DFT results

compound & space group & method & bulk modulus [GPa] & experiment \\
\hline
rhombohedral copper scandium oxide (CuSc3O6) & R3 & DFT (r2SCAN) & 182 & - \\
trigonal Ag2BaSiSe4 & P3121 & r2SCAN+rVV10 & 43 & - \\
tetragonal aluminum tantalum oxide (AlTa2O6) & P42/mnm & DFT (r2SCAN) & 259 & - \\
TiO2(B) & C2/m & DFT (r2SCAN) & 199 & TiO2 (phase not stated): bulk modulus = 215 GPa \\
triclinic bismuth ruthenium oxide (Bi6RuO12) & P-1 & DFT (r2SCAN) & 81 & - \\
trigonal zirconium cadmium boride (Zr5Cd2B8) & P-3m1 & DFT (r2SCAN) & 163 & - \\
tetragonal strontium neodymium gallium oxide (SrNdGaO4) & P4/nmm & DFT (r2SCAN) & 138 & - \\
cubic Zn15GeS16 & I-43m & DFT (r2SCAN) & 74 & - \\
tetragonal intermetallic MnFeAl4 & P4/mmm & DFT (r2SCAN) & 116 & - \\
monoclinic terbium zirconium nitride (Tb5ZrN6) & C2/m & DFT (r2SCAN) & 187 & - \\
Pd5Si2 & C2/c & DFT (r2SCAN) & 166 & - \\
orthorhombic cobalt diantimonide (CoSb2) & P21212 & DFT (r2SCAN) & 107 & - \\
orthorhombic barium zinc selenide (Ba2ZnSe3) & Pnma & r2SCAN+rVV10 & 42 & - \\
monoclinic Zn2Cd2PSe2I & Pc & r2SCAN+rVV10 & 51 & - \\
tetragonal ThSiS4 & I-42d & DFT-PBEsol & 54 & - \\
monoclinic Hg23Mg7CuGdTe32 & Cm & r2SCAN+rVV10 & 42 & - \\